First-principles data

## TiSiAs in P4/nmm, (001) surface, slab: large
BEEF-vdW, on RPBE's structures results
E_ads(Cl) from BEEF-vdW: -0.53 eV

## CoZn2Al4(111) slab in Cmcm, No. 63, slab: large
BEEF-vdW, on RPBE's structures results
E_ads(Cl) from BEEF-vdW: -1.61 eV
BEEF-vdW adsorption energy of OH: -1.56 eV
BEEF-vdW adsorption energy difference E_ads(Cl) − E_ads(OH): -0.05 eV

## Ti2AlB6(11-21) slab in P6/mmm, No. 191, slab: large
BEEF-vdW, on RPBE's structures results
E_ads(Cl) from BEEF-vdW: -1.67 eV
BEEF-vdW adsorption energy of OH: -1.38 eV
BEEF-vdW adsorption energy difference E_ads(Cl) − E_ads(OH): -0.28 eV

## Cu4Be(001) slab in I4/mmm, No. 139, slab: large
BEEF-vdW, on RPBE's structures results
E_ads(Cl) from BEEF-vdW: -1.08 eV
BEEF-vdW adsorption energy of OH: -0.03 eV
BEEF-vdW adsorption energy difference E_ads(Cl) − E_ads(OH): -1.05 eV

## Sc2Ga2Al5(001) slab in P4/mmm, No. 123
BEEF-vdW, on RPBE's structures results
E_ads(Cl) from BEEF-vdW: -0.95 eV

## Ni4Al3Si(21-31) slab in R3, No. 146, slab: large
BEEF-vdW, on RPBE's structures results
E_ads(Cl) from BEEF-vdW: -1.42 eV
BEEF-vdW adsorption energy of OH: -1.31 eV
BEEF-vdW adsorption energy difference E_ads(Cl) − E_ads(OH): -0.11 eV

## Ti2MoB6(11-21) slab in P6/mmm, No. 191, slab: large
BEEF-vdW, on RPBE's structures results
E_ads(Cl) from BEEF-vdW: -1.33 eV
BEEF-vdW adsorption energy of OH: -1.09 eV
BEEF-vdW adsorption energy difference E_ads(Cl) − E_ads(OH): -0.24 eV

## AgMg8Cd7Te16 in Pm, (100) surface, slab: large
BEEF-vdW, on RPBE's structures results
E_ads(Cl) from BEEF-vdW: -0.41 eV